First-principles data

crystal  space group  theory  lattice constant a [Å]  lattice constant c [Å]
Hf9Mo3CrCo  P63/mmc  DFT (PBE)  8.652  8.289